Mg3Pd in P63/mmc, #194 was studied in r2SCAN, where its magnetic moment equals 0.00 μB/atom.
Within r2SCAN+U, AgWO4 in P-1, #2 is found to have a magnetic moment of 0.00 μB/atom.
BiCu6O8Br in Fm-3m was studied in r2SCAN+U, where its magnetic moment equals 0.00 μB/atom.
Within r2SCAN+U, Na3Mn2SbO6 in C2/m is found to have a magnetic moment of 0.00 μB/atom.